Calculated properties

Formula	Symmetry	Case	Method	Remark	Result
CH-covered Si-terminated NiSi2(111)	-	slab area 1.15 × 10⁻¹⁴ cm² per cell	rev-vdW-DF2	the surface itself rearranges; may be far too high, as forms that rebuild the surface were set aside	work function of the adsorbate-covered surface at 7.8 per nm² 4.13 eV; average QTAIM (Bader) charge per adsorbate at 7.8 nm⁻² -1.56 e
ligand redistribution TaI5(g) + SiH2Cl2(g) → TaClI4(g) + SiH2ClI(g)	-	-	PW6B95-D3(BJ)//ωB97X-D3(BJ)	not checked against measurements	298 K reaction enthalpy 4.9 kJ/mol
amorphous multicomponent oxide with In, Ga and Zn cations in a mole ratio of 1:4:1	-	Zn atom (bonded to 5 O; 3.82 Å from the defect) at an O vacancy holding two H (charge +2; as one H on metal and a hydroxyl; the missing O was bonded to 3 Ga; nearest metals Ga at 1.8 Å, Ga at 2.4 Å, Ga at 2.8 Å, Ga at 2.9 Å and Ga at 3.1 Å)	DFT (r2SCAN)	such values missed their lab check; a learned potential made the glass	QCC C_Q for Zn-67 -5.8 MHz; quadrupolar asymmetry parameter ηQ 0.24
bare Si(100), with buckled dimers (p(2×2))	-	Sn atom (bonded to 4 N) of intact adsorbed Sn(NMe2)4, coverage 0.85 per nm²	r2SCAN on r2SCAN+rVV10 geometries	at best metastable, as a reacted form is lower; less sure, as electrons probably drifted into a level that the hole pulls down	Q_Bader of Sn (final state, incl. core-hole charge) 1.98 e; increase in the adsorbate's Bader electron population with the core hole (an overestimate of the charge transfer) 0.47
gaseous RhF(CO)3	-	name: tricarbonylfluororhodium	B2GP-PLYP-D3(BJ)//ωB97X-D3(BJ)	not checked against measurements	first vertical ionization energy 9.48 eV; adiabatic IP 9.34 eV; E(neutral) − E(anion) with both at the neutral equilibrium geometry 0.90 eV; EA_ad 1.45 eV; first VDE of the corresponding monoanion 2.16 eV
ruthenium aluminide	Pm-3m	one F atom captured by the Al monovacancy, F coordinated by 2 Al and 2 Ru, one Ru displaced from its lattice site onto the Al sublattice	DFT (r2SCAN)	not checked against measurements; the lone vacancy reconstructs, with one Ru atom moved from its own site to a site of Al	vacancy trapping energy of interstitial fluorine neglecting zero-point energy (positive when trapping is favorable) 3.09 eV; binding energy Eb between the vacancy and the F interstitial (zero-point vibrations included, positive if binding is favourable) 3.12 eV
elementary step CHNH* + * → CNH* + H* on tetragonal WSi2(112) with Si termination	-	-	harmonic transition-state theory on rev-vdW-DF2	this method missed its lab check on barriers; the surface itself rearranges; the barrier may be too low, as DFT didn't follow the whole path	log₁₀ of the forward rate constant kf (s⁻¹) at 200 °C 2.6; log₁₀ of the forward rate constant kf (s⁻¹) at 300 °C 4.4; log₁₀ of the forward rate constant kf (s⁻¹) at 400 °C 5.7; log10 of the site-normalized backward rate constant in s⁻¹ at unit coverages, 300 °C 3.9
a-Si3N4 surface bearing 4.3 NH2 groups and 4.3 NH groups per nm²	-	H2O adsorbed on a full inhibitor layer of trichloro(propyl)silane (bound by Si(nPr)Cl3 + H* → SiC3H7Cl2* + HCl; 2.6 per nm²), 1.16 nm² of surface per supercell	rev-vdW-DF2//r2SCAN+rVV10	r2SCAN+rVV10 missed its lab check on layers' densities and losses; one patch of a glass that a learned potential made; the slab has a lower form	molecular adsorption energy, E(surface + molecule) − E(surface) − E(molecule) -0.30 eV
bare Ru(0001)	-	tetrakis(ethylmethylamido)hafnium adsorbed on a full inhibitor layer of pyridine (bound by pyridine → pyridine*; 2.5 per nm²), 1.57 nm² cell, gas at 10 Pa	transition-state theory on r2SCAN+rVV10	not checked against measurements; the inhibitors move aside, over an unknown barrier; with estimated vibrations	common logarithm of the fraction of sites occupied by the intact molecule at equilibrium at 250 °C, disregarding reactions -14.5
gaseous OsO2⁻	-	anion of: osmium dioxide	ωB97M-V//ωB97X-D3(BJ)	-	spin multiplicity of the ground state 2
H2O adsorbed on N-terminated ε-TaN(10-11)	-	-	rev-vdW-DF2	this method missed its lab check on binding energies	harmonic ΔG_ads at 200 °C, 10 Pa -0.14 eV; harmonic ΔG_ads at 300 °C, 10 Pa 0.09 eV; harmonic ΔG_ads at 400 °C, 10 Pa 0.31 eV
Pca2₁ ZrO2 with 9.38% Sr on cation sites, compensated by vacancies on 4.69% of O sites	-	zero stress, one Zr29Sr3O61 special quasirandom structure (SQS)	r2SCAN+rVV10	-	mean Born effective charge on Sr atoms 2.61 e; mean Born effective charge on Zr atoms 5.30 e; mean Born effective charge on O atoms -2.65 e